Computed values

| formula | case | functional | remark | result |
|---|---|---|---|---|
| aqueous oxidation of the Si-H bond of Si(OSiH3)2(SiH3)-H (a cluster model of silicon's native oxide) by H2SO5 | 3 further explicit waters, etchant at 1 mol/L, its parts already together, an alternative to the lowest path found, one-step oxidation | LC-ωPBE-D3(BJ)/SMD//B3LYP-D4 | this method missed its lab check | Gibbs free energy barrier at 25 °C (largest rise from the reactants or any preceding minimum) 142.4 kJ mol⁻¹ |
| Si-Si bond cleavage at SiH(OH)-SiH2 in the ring SiH(OH)(SiH2)5 by HF2⁻ in aqueous solution (a-Si cluster model) | 3 further explicit waters, etchant at 1 mol/L, associative path | ωB97M-V/C-PCM//B3LYP-D4 | this method missed its lab check | Gibbs free energy barrier at 25 °C (largest rise from the reactants or any preceding minimum) 51.4 kJ mol⁻¹; log10(k_Eyring/s⁻¹) per bond at 25 °C with 1 mol/L etchant 3.8 |
| Si–Si scission by HF(aq) in SiH3-SiH3 (Si cluster model) | 2 further explicit waters, etchant at 1 mol/L, associative path | PBE0-D3(BJ)/SMD//B3LYP-D4 | this method missed its lab check | Gibbs free energy barrier at 25 °C (largest rise from the reactants or any preceding minimum) 113.7 kJ mol⁻¹; log10(k_Eyring/s⁻¹) per bond at 25 °C with 1 mol/L etchant -7.1 |
| the aqueous cleavage of the Si-N bond of Si(NH2)2-NH in the ring Si(NH2)2NH(SiH2NH)3 (a cluster model of silicon nitride) by HF with H3O⁺ | 3 further explicit waters, etchant at 1 mol/L, its parts already together, associative path | LC-ωPBE-D3(BJ)/SMD//B3LYP-D4 | this method missed its lab check; another path, with a much lower barrier, may be taken instead; ωB97M-V's Si-N barriers are far below those from measured etch rates | Gibbs free energy barrier at 25 °C (largest rise from the reactants or any preceding minimum) 51.5 kJ mol⁻¹; log10 of the Eyring rate constant per bond (s⁻¹) at 25 °C and 1 M preassociated etchant 3.8 |